At the RPBE//r2SCAN+rVV10 level, the ligand transfer F* + B(CH3)3 → CH3* + BF(CH3)2, which hands CH3 to a top Al atom (originally bonded to 6 F) on α-AlF3(01-12) at its sixfold site (1.92 nm² cell) (remark: not checked against measurements) shows an energy of the deepest minimum found relative to the separated reactants of 0.25 eV and a reaction energy from the most strongly bound state found to the separated products of 0.24 eV.
At the RPBE//r2SCAN+rVV10 level, the ligand transfer F* + SiCl3(CH3) → Cl* + SiFCl2(CH3), which hands Cl to a top Mg atom (originally bonded to 5 F) on MgF2(110) (periodic surface cell, 1.58 nm² in area) (remark: not checked against measurements) shows an energy of the deepest minimum found relative to the separated reactants of -0.08 eV.
At the r2SCAN+rVV10 level, the ligand transfer F* + AlH(CH3)2 → H* + AlF(CH3)2, which hands H to a top Al atom (originally bonded to 4 F and 2 O) on amorphous AlOF (periodic surface cell, 1.39 nm² in area) (remark: not checked against measurements; one site of one small amorphous model; the starting site has a lower form) shows an energy of the deepest minimum found relative to the separated reactants of -2.27 eV.
According to HSE06-D3(BJ)//r2SCAN+rVV10, the ligand transfer F* + HBr → Br* + HF, which hands Br to a top Sc atom (originally bonded to 5 F) on fivefold site of ScF3(100) (periodic surface cell, 1.62 nm² in area) (remark: not checked against measurements) has an energy of the deepest minimum found relative to the separated reactants of -1.33 eV and a reaction energy from the most strongly bound state found to the separated products of 1.25 eV.